DFT results

* interstitial H near the SiO2/Si0.5Ge0.5(001) interface, with the Si0.5Ge0.5 strained to Si, 0.9 Å into the amorphous SiO2 from interface 2, bonded to 1 O at charge +1, bonded to 1 Si at charge -1: HISS (remark: one site in one model; its rebonding leaves an atom further out short of a bond; the same calculation in HSE06 missed its lab check) trap energy ET − EV for the +1/0 transition, with respect to the Si0.5Ge0.5 valence band 0.44 eV, trap energy ET − EV for the 0/-1 transition, with respect to the Si0.5Ge0.5 valence band 0.65 eV